DFT (PBEsol) run on Ga3In3N8Sc2 [Cm], V_In^{0} (site 2 of 3), supercell of 32 atoms finished: net spin moment of the cell = 3 μB, largest spin moment on one atom = 0.619 μB
mBJ run on BiF2O2Y [P-4m2], V_F^{0}, supercell of 24 atoms finished: net spin moment of the cell = 1 μB, largest spin moment on one atom = 0.207 μB
DFT (PBEsol) run on BiKS2 [P-3m1], Bi_S^{0}, supercell of 36 atoms (remark: doubtful) finished: net spin moment of the cell = 1 μB
HSE06 hybrid DFT run on Ga3Al5N7P [P3m1], Er substituting for Al (site 2 of 5), 1 in 15 (remark: doubtful) finished: net spin moment of the cell = 3.222 μB, largest spin moment on one atom = 2.974 μB
mBEEF run on I4Li2Sn [P-1], Bi_Sn, 1-in-5 replacement finished: net spin moment of the cell = 1 μB, largest spin moment on one atom = 0.451 μB
PBEsol+D3(BJ) run on Br6Hg2NaRb [R-3], Ga_Hg, 1-in-8 replacement finished: net spin moment of the cell = 0.996 μB, largest spin moment on one atom = 0.353 μB
r2SCAN meta-GGA run on β-TaNO [P21/c], Lu substituting for Ta, 25% Lu (remark: doubtful) finished: net spin moment of the cell = 0.400 μB, largest spin moment on one atom = 0.164 μB
r²SCAN+rVV10 run on MnCr2SnO6 [R3], Bi substituting for Mn, 1 in 4 finished: net spin moment of the cell = 9.939 μB, largest spin moment on one atom = 4.272 μB
WC run on half-Heusler GePtTi, Lu_Ti, 1-in-8 replacement (remark: doubtful) finished: net spin moment of the cell = 0.287 μB, largest spin moment on one atom = 0.036 μB
r²SCAN+D4 run on AsCdNTh [R-3m], S_N, 1-in-8 replacement finished: net spin moment of the cell = 1 μB, largest spin moment on one atom = 0.061 μB
r²SCAN+rVV10 run on kesterite Cu2ZnGeS4 [I-4], P substituting for Ge, 1 in 5 finished: net spin moment of the cell = 0.994 μB, largest spin moment on one atom = 0.145 μB
DFT (PBEsol) run on alpha′-Ga2S3 [Cc], Li_Ga (site 1 of 2), 1-in-24 replacement (remark: doubtful: the moment doesn't fit the electron count, so bands are partly filled on this k-mesh) finished: net spin moment of the cell = 0.910 μB, largest spin moment on one atom = 0.320 μB